First-principles data

When Bi3SbS6 [Pc] is calculated with r2SCAN+rVV10, the heat of formation is -0.4 eV/atom.
When defect chalcopyrite ZnAl2Se4 is calculated with r2SCAN+rVV10, the heat of formation is -1.0 eV/atom.
When orthorhombic perovskite AgNbO3 [Pbcm] is calculated with r2SCAN, the heat of formation is -2.1 eV/atom.
We ran r2SCAN+rVV10 on BaCaSi [P4/nmm] and found that its heat of formation is -0.5 eV/atom.
When CdGaON [P-3m1] is calculated with r2SCAN, the heat of formation is -0.8 eV/atom.
We ran r2SCAN+rVV10 on ordered Mg0.5Hg0.5Te [R3m] and found that its heat of formation is -0.6 eV/atom.
In experiments on V3O7 (C2/c), the formation enthalpy is -2327.9 kJ/mol (298 K). We ran r2SCAN on V3O7 [C2] and found that its heat of formation is -2.5 eV/atom.
When AgAl2PSeS [Cmc21] is calculated with HSE06, the heat of formation is -0.8 eV/atom.
We ran LDA on Ag14Sb12O37 [R3] and found that its heat of formation is -1.1 eV/atom.
When ZrO(OH)2 (phase not stated) is measured, the formation enthalpy is -337 kcal/mol (298 K). When ZrO(OH)2 [P21/c] is calculated with r2SCAN, the heat of formation is -2.3 eV/atom.
When ZrRuTe [Pnma] is calculated with r2SCAN, the heat of formation is -0.6 eV/atom.
We ran HSE06+D3 on KW2O4F5 [I-42m] and found that its heat of formation is -2.5 eV/atom.
When NiGe [Cmcm] is calculated with r2SCAN, the heat of formation is -0.1 eV/atom.
We ran r2SCAN on GdHfO2N [Pnma] and found that its heat of formation is -3.1 eV/atom.
We ran r2SCAN on ordered Mg0.5Zn0.5Se2 [P21/c] and found that its heat of formation is -0.7 eV/atom.
We ran HSE06 on MgSnO3 [Ibca] and found that its heat of formation is -2.1 eV/atom.
When Mg8GaTe6Se3 [P1] is calculated with HSEsol, the heat of formation is -1.0 eV/atom.
We ran r2SCAN+rVV10 on ordered Zr0.5Ti0.5Se2 [P2/m] and found that its heat of formation is -1.4 eV/atom.
We ran r2SCAN on MgNiIn2 [Cmcm] and found that its heat of formation is -0.2 eV/atom.
We ran r2SCAN+rVV10 on Mo7Se20 [P3] and found that its heat of formation is -0.5 eV/atom.
We ran r2SCAN on NaSrPaZrO6 [P21] and found that its heat of formation is -3.4 eV/atom.
We ran r2SCAN on In2Ge2S5 [Pna21] and found that its heat of formation is -0.5 eV/atom.
When Rh5Cu3Be8 [Pm-3m] is calculated with r2SCAN, the heat of formation is -0.5 eV/atom.
We ran r2SCAN+rVV10 on RbTaW2Se6 [P-62m] and found that its heat of formation is -0.9 eV/atom.